Computed values

formula & symmetry & case & functional & change of the net moment by a vacancy [μB] \\
\hline
LiSi$_{5}$BO$_{12}$ & #1 & neutral Si vacancy & r2SCAN & 0.00 \\
BaTa$_{2}$O$_{3}$(AsO$_{4}$)$_{2}$ & #167 & neutral O vacancy & r2SCAN & 0.00 \\
PtZrS$_{4}$ & #164 & neutral S vacancy & r2SCAN+rVV10 & 0.00 \\
Ba$_{2}$FeNbO$_{6}$ & #225 & neutral O vacancy & r2SCAN & 0.14 \\
1T-SiS$_{2}$ & - & neutral Si vacancy & r2SCAN & 0.00 \\
Sr$_{2}$GaNbO$_{6}$ & #87 & neutral O vacancy & r2SCAN & 0.00 \\
SrBi$_{2}$O$_{6}$ & #162 & neutral O vacancy & r2SCAN & 0.00 \\
LiBeSi3N5 & P21 & neutral Si vacancy & r2SCAN & 0.00 \\
Al4GeO2(AsO4)4 & P1 & neutral O vacancy & r2SCAN & 0.00 \\
LiAc$_{2}$TaO$_{6}$ & #148 & neutral O vacancy & r2SCAN & 0.00 \\